NaCo2(SeO4)2(OH)·H2O (Cm) by r2SCAN+rVV10 -> largest atomic moment 2.53 μB, magnetisation 0.00 T, lead of parallel spins over the best other order -4 meV per magnetic atom
monoclinic CoSn(PO₄)₂ (P2₁/m) by r2SCAN+U -> largest atomic moment 2.60 μB, magnetisation 0.00 T, lead of parallel spins over the best other order -3 meV per magnetic atom